Simulation summary

[DFT (r2SCAN)] Sr2AgAu6Ge [C2/m]: electric field gradient V_zz at Ge = -4.22 ×10²¹ V/m², η_Q(Ge) = 0.73, Ge quadrupolar coupling constant C_Q (absolute value) = 20.0 MHz, Ge NQR frequency ν_NQR (highest line) = 3.19 MHz
[DFT (r2SCAN)] Mg2MnTi3S8 [R-3m, no. 166]: electric field gradient V_zz at Mg = 0.00 ×10²¹ V/m², electric field gradient V_zz at Mn = -1.32 ×10²¹ V/m², η_Q(Mn) = 0.00, Mn quadrupolar coupling constant C_Q (absolute value) = 10.6 MHz, Mn NQR frequency ν_NQR (highest line) = 3.17 MHz, electric field gradient V_zz at Ti = -1.78 ×10²¹ V/m²
[DFT (r2SCAN)] MgCdSnF6 [P312, no. 149]: electric field gradient V_zz at Mg = 0.26 ×10²¹ V/m², η_Q(Mg) = 0.00, Mg quadrupolar coupling constant C_Q (absolute value) = 1.25 MHz, Mg NQR frequency ν_NQR (highest line) = 0.375 MHz, electric field gradient V_zz at Cd = 5.91 ×10²¹ V/m², η_Q(Cd) = 0.00
[r2SCAN+rVV10] KPbPS4 [P21/m]: electric field gradient V_zz at K = -0.87 ×10²¹ V/m², η_Q(K) = 0.87, K quadrupolar coupling constant C_Q (absolute value) = 1.27 MHz, K NQR frequency ν_NQR (highest line) = 0.711 MHz, electric field gradient V_zz at Pb = 15.7 ×10²¹ V/m², η_Q(Pb) = 0.63
[DFT (r2SCAN)] NaTlRaO3 [C2/c, no. 15]: electric field gradient V_zz at Ra = 7.38 ×10²¹ V/m², η_Q(Ra) = 0.51
[DFT (r2SCAN)] Ho2Au2Sn [P4_2/mnm, no. 136]: electric field gradient V_zz at Sn = 4.18 ×10²¹ V/m², η_Q(Sn) = 0.00
[DFT (r2SCAN)] MnPtZn2 [Pmmn, no. 59]: electric field gradient V_zz at Mn = 3.01 ×10²¹ V/m², η_Q(Mn) = 0.60, Mn quadrupolar coupling constant C_Q (absolute value) = 24.0 MHz, Mn NQR frequency ν_NQR (highest line) = 6.78 MHz, electric field gradient V_zz at Zn = 1.94 ×10²¹ V/m², η_Q(Zn) = 0.99
[r2SCAN+rVV10] CsHS3 [P2_1, no. 4]: electric field gradient V_zz at Cs = -3.40 ×10²¹ V/m², η_Q(Cs) = 0.92, Cs quadrupolar coupling constant C_Q (absolute value) = 0.282 MHz, Cs NQR frequency ν_NQR (highest line) = 0.055 MHz, electric field gradient V_zz at H = 1.28 ×10²¹ V/m², η_Q(H) = 0.13